Computed values

optB88-vdW predicts that graphite (C) in P6_3/mmc, hexagonal (-1% (0001) biaxial strain) has an E_strain of 7.279 meV per atom and a mean in-plane normal stress in the tension-positive convention of -12.99 GPa.

PBE+D3 predicts that cubic ZnS (uniaxial strain ∥ [111]: -1.5%) has an E_strain of 1.557 meV per atom and a σ_uniaxial (tensile > 0) of -1.617 GPa.